DFT results

Task: estimate the r2SCAN with semicore states result for an O atom (bonded to 2 Ga and 1 Zn at 1.82 to 1.95 Å) (the lower in coupling of 2 such) in amorphous Ga-Zn oxide (Ga:Zn = 5:1) (defect-free, quenched sample 8) (remark: such values missed their lab check; a learned potential made the glass).
Answer: ¹⁷O C_Q 5.26 MHz

Q: What does r²SCAN give for an O atom (bonded to 2 In, 1 Ga and 1 Zn; 3.56 Å from the defect) at interstitial H (charge +1; as a hydroxyl; nearest metals Ga at 2.4 Å, Ga at 2.5 Å, Ga at 2.6 Å, In at 2.8 Å and Zn at 2.8 Å) in amorphous phase of In-Ga-Zn-O with 2:3:1 cation stoichiometry (remark: such values missed their lab check; a learned potential made the glass)?
A: The ¹⁷O C_Q is -2.03 MHz and the η (EFG) is 0.53.

Q: What does r²SCAN give for an O atom (of a hydroxyl; neighbours Ga at 1.98 Å (which has 5 O), In at 2.11 Å (6 O), In at 2.22 Å (6 O); H at 1.004 and 2.26 Å; 1.0 Å from the defect) at two interstitial H from a split H2 (charge 0; as one H on metal and a hydroxyl; the metals nearest to either H are In at 1.7 Å, Ga at 2.5 Å, In at 2.7 Å, In at 2.8 Å and In at 3.0 Å) in amorphous In-Ga oxide (In:Ga = 2:1) (remark: such values missed their lab check; a learned potential made the glass)?
A: The ¹⁷O C_Q is -4.68 MHz and the η (EFG) is 0.26.

Q: What does LAK on r2SCAN geometries give for an O atom (neighbours Ga at 1.90 Å (which has 4 O), Ga at 2.00 Å (3 O), Ga at 2.02 Å (3 O), In at 2.31 Å (6 O); 2.87 Å from the defect) at an O vacancy holding one H (charge -1; as H on metal; the missing O was bonded to 3 Ga; nearest metals Ga at 2.0 Å, Ga at 2.2 Å, Ga at 2.2 Å, Ga at 3.4 Å and In at 3.5 Å) in amorphous In-Ga oxide (In:Ga = 1:5) (remark: such values missed their lab check; a learned potential made the glass; it may ionize in a larger cell; metals trap two of the electrons, and in HSE06 such forms are almost never as stable as charge +1)?
A: The ¹⁷O C_Q is -2.63 MHz and the η (EFG) is 0.56.